Simulation summary

[DFT-r2SCAN] NbW4 (space group I4/mmm, tetragonal): computed Eg = 0.00 eV
[DFT-r2SCAN] L10 TiAl, (101) face, 4.6 Å film: D(E) averaged from about 0.2 eV below to about 0.2 eV above EF = 1.410 states/eV per atom
[DFT-PBEsol] IrRh4Al5 (space group P4/m): a = 6.658 Å, c lattice constant = 2.973 Å
[SevenNet-l3i5 (machine-learned potential)] VPd3Ni2Si2Ge (space group Pm, monoclinic) (remark: doubtful: the cell and its end members may not have kept one structure): formation energy referenced to the Amm2 phases of VPd3Ni2Si3 and VPd3Ni2Ge3 = -20.59 meV/atom